First-principles data

Task: estimate the N12-SX result for a (11-20) film of BaTiF6 (about 7 Å thick).
Answer: E_vac − E_CBM 4.0 eV

Task: estimate the HSEsol result for the (112̄0) surface plane of MgCd₂Se₂Te (P3m1) (8.7 Å film).
Answer: E_vac − E_CBM 3.8 eV

Task: estimate the OFR2 result for the (112̄0) surface plane of α-gallium oxide (R3̄c) (10.0 Å film).
Answer: E_vac − E_CBM 5.3 eV
Experimentally, Ga2O3 (C2/m) has an electron affinity of 4 eV.

Task: estimate the PBEsol result for the (010) surface plane of In₃PSb₂ (Cm) (6.7 Å film).
Answer: E_vac − E_CBM 4.5 eV

Task: estimate the r2SCAN+D3(BJ) result for a sheet of SnZnTe2 (P63mc) (1 layer) (remark: doubtful).
Answer: E_vac − E_CBM 4.7 eV

Task: estimate the vdW-DF-cx result for a 2D sheet of lead(II) oxide (P6₃mc) (4 layers) (remark: doubtful).
Answer: E_vac − E_CBM 2.4 eV

Task: estimate the LDA result for a 2D sheet of Pb₂Bi₂S₅ (P3̄m1) (2 layers).
Answer: E_vac − E_CBM 5.6 eV

Q: What does LDA give for the (001) surface plane of strontium selenate (I4₁/a) (9.1 Å film)?
A: The E_vac − E_CBM is 3.7 eV.